Calculated properties

Hg11BiTe12 (C2) was studied in DFT-r2SCAN, where its computed gap between the highest occupied and lowest unoccupied levels equals 0.000 eV. A neutral Sn-on-Pb antisite (site 5 of 5) in Pb5SnS5Te (P3m1) (36-atom cell) was studied in r²SCAN+rVV10, where its computed gap between the highest occupied and lowest unoccupied levels equals 0.152 eV. Within DFT-HSE06, neutral interstitial hydrogen in CsRbCdHgSb2 (P3m1) (supercell of 24 atoms) is found to have a computed gap between the highest occupied and lowest unoccupied levels of 0.000 eV. Within DFT-HSE06, a neutral Ga vacancy (site 4 of 6) in Ga6Al2N3As5 (P1) (32-atom cell) is found to have a computed gap between the highest occupied and lowest unoccupied levels of 0.000 eV. Within DD-r²SCANH, a zinc substitutional on silicon (site 2 of 2) in two-layer pseudowollastonite (calcium metasilicate) (C2/c) (site fraction 1/6) is found to have a computed gap between the highest occupied and lowest unoccupied levels of 5.448 eV, a total magnetization of the cell of 2 μB and a maximum local spin moment of 0.846 μB. Within DFT-HSE06, RuGaF6 (R-3) is found to have a computed gap between the highest occupied and lowest unoccupied levels of 2.800 eV and a maximum local spin moment of 0.749 μB. A neutral phosphorus-site vacancy (site 2 of 4) in GaAl4P4Sb (Cm) (supercell of 30 atoms) was studied in PBEsol+D3, where its computed gap between the highest occupied and lowest unoccupied levels equals 0.000 eV. Within B3LYP, CuPtF6 (P-1) is found to have a computed gap between the highest occupied and lowest unoccupied levels of 3.497 eV and a maximum local spin moment of 0.829 μB.